## Nb4Pt (space group Fmmm)
PET-OMat-S (machine-learned potential) results
bulk modulus K: 184 GPa

## Cd4SSe2Te (space group Amm2)
PET-OMAD-S (machine-learned potential) results
bulk modulus K: 49 GPa